compound, space group, case, theory, result
alpha-lithium orthoborate, -, "N(O), at (0.14, 0.17, 0.72) on a 4e lattice site", r2SCAN with HSE06 band edges, emission width at 300 K (electron capture at charge 0) 0.84 eV
Al5Ag2Sr(011), "Immm, #71", terminated by a half-occupied layer of Sr over Al, r2SCAN meta-GGA, work function 2.95 eV